First-principles data

r2SCAN run on Ni₃Ga₂Ge (P6̄2m) finished: density ρ = 7.63 g/cm3, energy relative to competing phases = 191 meV per atom, cohesive energy = 4.09 eV/atom, density of states at the Fermi level = 0.65 per eV per atom
r2SCAN run on ScPtAl₂ (P4/mmm) finished: density ρ = 7.25 g/cm3, cohesive energy = 4.98 eV/atom, density of states at the Fermi level = 0.508 per eV per atom
r2SCAN run on NbNi₂Pd₉ (P3̄m1) finished: density ρ = 11.10 g/cm3, energy relative to competing phases = 85 meV per atom, cohesive energy = 4.53 eV/atom, density of states at the Fermi level = 0.83 per eV per atom
r2SCAN run on SrLaAl (I4/mmm) finished: density ρ = 3.87 g/cm3, energy relative to competing phases = 176 meV per atom, cohesive energy = 3.24 eV/atom, density of states at the Fermi level = 1.17 per eV per atom